DFT results

Task: estimate the r2SCAN meta-GGA result for P on the Hf site in monoclinic hafnia (total magnetization (μB): 1 for q = 0, 0 for q = -1) (remark: one charge is never the lowest (negative U); the host also self-traps holes; such barriers missed their lab check, and real ones can be far lower).
Answer: classical capture barrier from the configuration-coordinate curves (hole capture at charge -1) 0.24 eV and Marcus capture barrier (hole capture at charge -1) 0.13 eV

Q: What does r2SCAN meta-GGA give for interstitial vanadium (V, which isn't a vacancy) in diamond cubic Si [Fd-3m] (net spin 3 μB at charge +2 and 4 μB at charge +1) (remark: this level is far from its measurements; such barriers missed their lab check, and real ones can be far lower)?
A: The classical capture barrier from the configuration-coordinate curves (hole capture at charge +1) is 0.42 eV and the Marcus capture barrier (hole capture at charge +1) is 0.46 eV.